DFT results

With HISS+SOC, we obtain for the lanthanum sesquioxide (0001) surface in No. 167 (film 10.3 angstroms in thickness) a theoretical band gap of 3.31 eV. Measurements on bulk La2O3 (P-3m1) find a band gap of 5.4 eV. With r²SCAN, we obtain for the potassium manganese trichloride (101) surface in No. 127 (film 8.1 angstroms in thickness) (remark: not the ground state) a theoretical band gap of 3.54 eV. With r2SCAN+SOC, we obtain for the YPt$_5$Al$_2$ (100) surface in No. 139 (film 4.1 angstroms in thickness) a theoretical band gap of 0.00 eV. With GGA-PBEsol, we obtain for Ta$_5$WRu$_6$ in No. 71 a theoretical band gap of 0.00 eV.